Computed values

At the r2SCAN+rVV10 level, an N atom (in C2H8NSi; bonded to H, C and Si; accepting an H bond from O) of the adsorbed product of the step O-SiH2(NEt2)* → O-SiH2(NHEt)* + CH2=CH2 (earlier: SiH2(NEt2)2 binds at O-H and loses NEt2 as HNEt2) on amorphous SiO2 with 4.1 OH groups/nm² (coverage = 0.69/nm2) (remark: one small patch, and a learned potential made the glass; the surface is metastable, as it has a lower form; the product may have lower forms) shows a N-H bond distance of 1.02 Å, a N-C bond distance of 1.49 Å, a N-Si bond distance of 1.75 Å, a H···A hydrogen-bond length (accepted from O) of 1.68 Å and a Δz above the uppermost heavy atom of the adsorbate-free surface of -0.6 Å.